First-principles data

formula & space group & case & theory & result \\
\hline
Ag2SnSTe2 & P3m1 & - & DFT-PBEsol & formation enthalpy -0.13 eV per atom \\
MoRu$_5$ & Cmmm & 3 GPa & DFT (r2SCAN) & largest Ru–ligand distance in the first coordination shell 2.717 angstrom; volumetric strain -0.908 % \\